r²SCAN+rVV10 gives Sr,Nb co-doped antipolar orthorhombic Pbca HfO2 with 6.25% Sr and 12.5% Nb on the cation sites (stress-free, Hf26Nb4Sr2O64 SQS supercell, one configuration) an effective coordination number around Nb of 6.4, a mean bond length of niobium atoms of 2.040 Å, an effective coordination number around Hf of 6.7, a mean bond length of hafnium atoms of 2.133 Å, an effective coordination number around Sr of 6.8 and a mean bond length of strontium atoms of 2.385 Å.